Calculated properties

Compound; Case; Functional; Remark; Result
gaseous SnMeI; name: iodo(methyl)tin; CCSD(T)//ωB97X-D3(BJ); not checked against measurements; "vertical ionization energy 8.48 eV; adiabatic ionization energy 8.30 eV; adiabatic electron affinity 1.40 eV"
amorphous SiO2 film on amorphous InGaZnO4; "O atom (bonded to 1 Sn at 1.92 Å and 2 In at 2.15 to 2.18 Å; bonded to the added Sn; 1.1 Å into the amorphous InGaZnO4 from the interface) at Sn on Ga's site with added H (charge +2; 3.1 Å into the amorphous InGaZnO4 from the interface) in a stack"; PBEsol ΔSCF on HSE06 geometries; "atoms' shifts narrowly missed their lab check; one small model of the interface"; "core-level O 1s binding-energy shift (relative to the mean line inside the amorphous InGaZnO4 without the defect) 0.61 eV; initial-state part of the O 1s shift (relative to the mean line inside the amorphous InGaZnO4 without the defect) 0.53 eV; final-state (screening) part of the O 1s shift (relative to the mean line inside the amorphous InGaZnO4 without the defect) 0.08 eV"